Q: What does r2SCAN+rVV10 give for the reaction Si-H* + MoOCl4 → Si-Cl* + MoHOCl3 on Si(100)-(2×1):NH₂,H (one pair per dimer, NH₂ confined to one side of the dimer row) (1.18 nm² cell)?
A: The final-state (FS) bond length of the new Si–Cl bond is 2.12 angstrom.